With DFT-HSE06, we obtain for a pair made of Nb on the Hf site and Lu on the Hf site in monoclinic HfO2 (charge -1, spin 1/2, about C1 symmetry, nucleus: Nb with 7 O at 2.00 to 2.27 Å, part of the defect and with the most spin) (remark: transition-metal guests' couplings missed their lab check; the orbital term is left out, and may be large) a dipolar ⁹³Nb hyperfine coupling T (A∥ = A_iso + 2T) of 94.6 MHz.
With PBEsol on HSE06 geometries, we obtain for a pair made of an interstitial F atom and Nb on the Zr site in monoclinic ZrO2 (charge -2, spin 1, about C1 symmetry, nucleus: Nb with 7 O at 2.07 to 2.35 Å, part of the defect and with the most spin) (remark: transition-metal guests' couplings missed their lab check; the orbital term is left out, and may be large) a dipolar ⁹³Nb hyperfine coupling T (A∥ = A_iso + 2T) of 16.1 MHz.